DFT results

1. CaLaNi2 (Amm2): DFT (r2SCAN) magnetic moment per atom 0.00 Bohr magnetons per atom
2. BaIr2In3 (010) surface (Cmcm): r²SCAN+rVV10 electron work function 3.33 eV
3. CaFeAl4 (Pmma): DFT (r2SCAN) magnetic moment per atom 0.00 Bohr magnetons per atom
4. Cu2NiTeO6 (I2_12_12_1): r²SCAN+U density 6.24 g/cm³, energy above the lowest-energy combination of other phases 15 meV atom⁻¹
5. Cs2Li3GaO4 (Ibam): DFT (r2SCAN) density 4.70 g/cm³, energy above the lowest-energy combination of other phases -26 meV atom⁻¹, cohesion energy 3.95 eV/atom
6. β-Nb2N (P-31m), (11-21) surface: DFT (r2SCAN) E_surf 2.36 J/m^2
7. AgGaTeSe (I212121): DFT (r2SCAN) E_form -0.43 eV/atom
8. Mn7(HPO4)4(PO4)2 (P-1): r²SCAN+U bulk modulus B0 97 GPa
9. VTcGa (I4mm): DFT (r2SCAN) maximum on-site magnetic moment 1.04 μ_B, saturation magnetic polarisation Js 0.00 T, magnitude of the spin polarisation of the Fermi-level density of states 0.00 %, min(E_non-FM) − EFM -30 meV per magnetic atom
10. VReOF5·4H2O (P2_1): r²SCAN+U+rVV10 E_form -1.69 eV/atom
11. Li4ScF7 (P-1): DFT (r2SCAN) bulk modulus B0 32 GPa
12. chalcopyrite ZnGeSb2 (211) surface: DFT (r2SCAN) E_surf 0.60 J/m^2